First-principles data

According to r2SCAN+rVV10, Sr2AuSb (strontium gold antimonide) [No. 225] has a Pugh's ratio B/G of 1.67, a longitudinal speed of sound of 3.36 km/s, a S-wave velocity VS of 1.94 km/s, a Debye sound velocity vD of 2.16 km/s, a Debye temperature (ΘD) of 206 K and a κph,min of 0.42 W/(m K). According to DFT (r2SCAN), intermetallic ScCoBi [No. 216] (remark: metallic, and in good metals electrons carry most of the heat) has a Pugh's ratio B/G of 1.62, a longitudinal speed of sound of 4.24 km/s, a S-wave velocity VS of 2.47 km/s, a Debye sound velocity vD of 2.74 km/s, a Debye temperature (ΘD) of 299 K and a κph,min of 0.69 W/(m K). At the DFT (r2SCAN) level, intermetallic Y4Ni2In5 [No. 10] (remark: metallic, and in good metals electrons carry most of the heat) shows a Pugh's ratio B/G of 2.01, a longitudinal speed of sound of 4.11 km/s, a S-wave velocity VS of 2.25 km/s, a Debye sound velocity vD of 2.50 km/s, a Debye temperature (ΘD) of 261 K and a κph,min of 0.59 W/(m K). According to r2SCAN+U, NiAs2O4 [P42/mbc] has a Pugh's ratio B/G of 2.35, a longitudinal speed of sound of 4.91 km/s, a S-wave velocity VS of 2.55 km/s, a Debye sound velocity vD of 2.86 km/s, a Debye temperature (ΘD) of 355 K and a κph,min of 0.97 W/(m K). According to DFT (r2SCAN), intermetallic Sc3CoCu2 [No. 123] (remark: metallic, and in good metals electrons carry most of the heat) has a Pugh's ratio B/G of 1.91, a longitudinal speed of sound of 5.52 km/s, a S-wave velocity VS of 3.07 km/s, a Debye sound velocity vD of 3.42 km/s, a Debye temperature (ΘD) of 399 K and a κph,min of 1.0 W/(m K). At the r2SCAN+U level, Cs2CrF6 (cesium chromium fluoride) [No. 225] shows a Pugh's ratio B/G of 3.10, a longitudinal speed of sound of 2.57 km/s, a S-wave velocity VS of 1.22 km/s, a Debye sound velocity vD of 1.37 km/s, a Debye temperature (ΘD) of 151 K and a κph,min of 0.38 W/(m K). According to DFT (r2SCAN), RhPd6Ag [P4/mmm] (remark: metallic, and in good metals electrons carry most of the heat) has a Pugh's ratio B/G of 2.77, a longitudinal speed of sound of 4.73 km/s, a S-wave velocity VS of 2.34 km/s, a Debye sound velocity vD of 2.62 km/s, a Debye temperature (ΘD) of 316 K and a κph,min of 0.86 W/(m K). According to DFT (r2SCAN), intermetallic TaRhIrPd [No. 47] (remark: metallic, and in good metals electrons carry most of the heat) has a Pugh's ratio B/G of 2.00, a longitudinal speed of sound of 5.40 km/s, a S-wave velocity VS of 2.96 km/s, a Debye sound velocity vD of 3.30 km/s, a Debye temperature (ΘD) of 400 K and a κph,min of 1.0 W/(m K). According to DFT (r2SCAN), intermetallic Zr4Co2In4Sn [No. 10] (remark: metallic, and in good metals electrons carry most of the heat) has a Pugh's ratio B/G of 1.62, a longitudinal speed of sound of 4.83 km/s, a S-wave velocity VS of 2.81 km/s, a Debye sound velocity vD of 3.12 km/s, a Debye temperature (ΘD) of 340 K and a κph,min of 0.78 W/(m K). According to r2SCAN+rVV10, C16H20Cl2CuN8O6 [No. 2] has a Pugh's ratio B/G of 1.91, a longitudinal speed of sound of 4.11 km/s, a S-wave velocity VS of 2.29 km/s, a Debye sound velocity vD of 2.55 km/s, a Debye temperature (ΘD) of 362 K and a κph,min of 1.1 W/(m K). At the r2SCAN+rVV10 level, Ba2TiSe4 [I4/mmm] shows a Pugh's ratio B/G of 2.07, a longitudinal speed of sound of 4.12 km/s, a S-wave velocity VS of 2.23 km/s, a Debye sound velocity vD of 2.49 km/s, a Debye temperature (ΘD) of 242 K and a κph,min of 0.51 W/(m K). At the DFT (r2SCAN) level, Zr8C5 (zirconium carbide) [No. 166] (remark: metallic, and in good metals electrons carry most of the heat) shows a Pugh's ratio B/G of 1.56, a longitudinal speed of sound of 6.86 km/s, a S-wave velocity VS of 4.03 km/s, a Debye sound velocity vD of 4.46 km/s, a Debye temperature (ΘD) of 526 K and a κph,min of 1.3 W/(m K).